First-principles data

| Formula | Space group | Case | Functional | Remark | Result |
|---|---|---|---|---|---|
| 24R-SiC | R3m | -2.4% biaxial strain in the (0001) plane | MEAM (force field) | - | E(ε) − E(0) 20.59 meV/atom; average in-plane stress (σ_xx + σ_yy)/2 (tensile > 0) -13.43 GPa |
| alpha-CuAlCl₄ | - | uniaxially strained by +1% along [001] | PBE+D3(BJ) | - | E(ε) − E(0) 0.100 meV/atom; uniaxial stress (tension positive) 0.157 GPa |
| chalcopyrite InGaP2 | I-42d | +3% biaxial strain in the (001) plane, other dimensions held | GFN1-xTB (tight binding) | - | E(ε) − E(0) 19.94 meV/atom; average in-plane stress (σ_xx + σ_yy)/2 (tensile > 0) 4.133 GPa |
| orthorhombic HfWO₅ | Pmn2₁, #31 | (100) biaxial strain, ε = +2% | MACE-MPA-0 (machine-learned potential) | - | E(ε) − E(0) 11.54 meV/atom; average in-plane stress (σ_xx + σ_yy)/2 (tensile > 0) 5.897 GPa |
| rhombohedral PbCdSeTe | R3m, #160 | (10-10) biaxial strain, ε = -2.4% | PBE | - | E(ε) − E(0) 7.620 meV/atom; average in-plane stress (σ_xx + σ_yy)/2 (tensile > 0) -1.689 GPa |
| beta-NaS | P63/mmc | -0.5% biaxial strain in the (0001) plane | PBEsol | - | E(ε) − E(0) 0.463 meV/atom; average in-plane stress (σ_xx + σ_yy)/2 (tensile > 0) -0.385 GPa |
| tetragonal ZrSi₅N₈ | I-4, #82 | (001)-plane biaxial strain: +1.5%, cell clamped out of plane | GFN1-xTB (tight binding) | - | E(ε) − E(0) 6.505 meV/atom; average in-plane stress (σ_xx + σ_yy)/2 (tensile > 0) 6.110 GPa |
| InGa5N6 | Cm | +1% biaxial strain in the (001) plane, other dimensions held | GFN1-xTB (tight binding) | - | E(ε) − E(0) 1.839 meV/atom; average in-plane stress (σ_xx + σ_yy)/2 (tensile > 0) 2.102 GPa |
| cubic Ba₂SnTiO₆ | Fm-3m, #225 | (001) biaxial strain, ε = +1% | PBE | - | E(ε) − E(0) 2.227 meV/atom; average in-plane stress (σ_xx + σ_yy)/2 (tensile > 0) 2.753 GPa |
| tetragonal MgSc₂Ga₂ | P4/mbm, #127 | (001) biaxial strain, ε = +0.5% | PET-OMat-S (machine-learned potential) | doubtful: it relaxed to a cell whose proportions differ from the given one's by over 8% | E(ε) − E(0) 0.262 meV/atom; average in-plane stress (σ_xx + σ_yy)/2 (tensile > 0) 0.418 GPa |
| rhombohedral VCoNiSi₃ | R3m, #160 | uniaxially strained by +2.4% along [0001] | PET-OMat-S (machine-learned potential) | - | E(ε) − E(0) 4.307 meV/atom; uniaxial stress (tension positive) 4.329 GPa |
| monoclinic Li₄Co₃OF₈ | Cm, #8 | (100) biaxial strain, ε = +2% | SevenNet-0 (machine-learned potential) | - | E(ε) − E(0) 2.889 meV/atom; average in-plane stress (σ_xx + σ_yy)/2 (tensile > 0) 2.285 GPa |
| chalcopyrite AgGaS₂ | I-42d, #122 | (001)-plane biaxial strain: +3%, cell clamped out of plane | PBE | - | E(ε) − E(0) 14.87 meV/atom; average in-plane stress (σ_xx + σ_yy)/2 (tensile > 0) 3.468 GPa |
| MgZn7O8 | Pm | -1.5% uniaxial strain along [001], other dimensions held | rigid-ion Morse (force field) | - | E(ε) − E(0) 1.721 meV/atom; uniaxial stress (tension positive) -3.175 GPa |
| AlSb | F-43m | -1.2% biaxial strain in the (001) plane | PET-MAD-S 1.6+D3(BJ) (machine-learned potential) | - | E(ε) − E(0) 1.812 meV/atom; average in-plane stress (σ_xx + σ_yy)/2 (tensile > 0) -0.851 GPa |
| tetragonal LiBe₂SiGe | P4/nmm, #129 | (001) biaxial strain, ε = -1.5% | MACE-MPA-0 (machine-learned potential) | - | E(ε) − E(0) 2.392 meV/atom; average in-plane stress (σ_xx + σ_yy)/2 (tensile > 0) -1.830 GPa |
| alpha-quartz SiO2 | P3221 | +2.25% uniaxial strain along [0001], other dimensions held | BKS (force field) | - | E(ε) − E(0) 2.064 meV/atom; uniaxial stress (tension positive) 2.255 GPa |
| rock-salt TiN | - | uniaxially strained by -1.5% along [001] | PET-OMAD-S (machine-learned potential) | - | E(ε) − E(0) 3.774 meV/atom; uniaxial stress (tension positive) -8.929 GPa |
| monoclinic NiAg₁₁Sn₃Sb | Pm, #6 | (100) biaxial strain, ε = -2% | MACE-MPA-0 (machine-learned potential) | - | E(ε) − E(0) 3.423 meV/atom; average in-plane stress (σ_xx + σ_yy)/2 (tensile > 0) -1.472 GPa |
| hexagonal In₂GaAlO₆ | P-6m2, #187 | +2.25% strain along the [0001] axis, no transverse cell relaxation | PBEsol | - | E(ε) − E(0) 4.462 meV/atom; uniaxial stress (tension positive) 6.141 GPa |
| monoclinic HfPtS₄ | P2/m, #10 | (100) biaxial strain, ε = +1.6% | PBE+D3(BJ) | - | E(ε) − E(0) 4.421 meV/atom; average in-plane stress (σ_xx + σ_yy)/2 (tensile > 0) 2.274 GPa |
| Sc5Al3N8 | R-3m | -1.5% uniaxial strain along [1-100] | SevenNet-l3i5+D3(BJ) (machine-learned potential) | - | E(ε) − E(0) 2.137 meV/atom; uniaxial stress (tension positive) -4.684 GPa |
| monoclinic Sc₃InGa₂N₆ | Cm, #8 | (001) biaxial strain, ε = +0.75% | MACE-MPA-0 (machine-learned potential) | - | E(ε) − E(0) 1.046 meV/atom; average in-plane stress (σ_xx + σ_yy)/2 (tensile > 0) 1.986 GPa |
| Ge9Si7 | Pm | -1.2% biaxial strain in the (100) plane | CHGNet 0.3.0 (machine-learned potential) | - | E(ε) − E(0) 1.196 meV/atom; average in-plane stress (σ_xx + σ_yy)/2 (tensile > 0) -0.711 GPa |
| MgZn3O4 | Amm2 | +2.25% uniaxial strain along [001] | CHGNet 0.3.0 (machine-learned potential) | - | E(ε) − E(0) 1.514 meV/atom; uniaxial stress (tension positive) 1.765 GPa |
| beta′-AgZn | Pm-3m | +2% uniaxial strain along [111] | PET-OMat-S (machine-learned potential) | - | E(ε) − E(0) 2.443 meV/atom; uniaxial stress (tension positive) 2.336 GPa |
| AgAsO3 | C2/c | +1.8% shear strain between [100] and [010] | PBE | - | E(ε) − E(0) 0.097 meV/atom; shear stress τ 0.131 GPa |
| Ge3Si3N8 | R3 | -3.6% biaxial strain in the (0001) plane | PET-OMAD-S (machine-learned potential) | - | E(ε) − E(0) 42.25 meV/atom; average in-plane stress (σ_xx + σ_yy)/2 (tensile > 0) -18.65 GPa |
| tetragonal AgInI₂ | I4/mcm, #140 | (110) biaxial strain, ε = -1% | r2SCAN | - | E(ε) − E(0) 0.820 meV/atom; average in-plane stress (σ_xx + σ_yy)/2 (tensile > 0) -0.368 GPa |
| tetragonal FeRu | P4/mmm, #123 | uniaxially strained by +1% along [100] | SevenNet-l3i5 (machine-learned potential) | - | E(ε) − E(0) 0.544 meV/atom; uniaxial stress (tension positive) 1.206 GPa |
| trigonal TiSnS₃Se | P3m1, #156 | (0001) biaxial strain, ε = -1.5% | PET-OMat-S+D3(BJ) (machine-learned potential) | - | E(ε) − E(0) 4.604 meV/atom; average in-plane stress (σ_xx + σ_yy)/2 (tensile > 0) -2.322 GPa |
| SnGe3Si12 | R3m | -1.5% biaxial strain in the (0001) plane | r2SCAN | - | E(ε) − E(0) 6.522 meV/atom; average in-plane stress (σ_xx + σ_yy)/2 (tensile > 0) -3.206 GPa |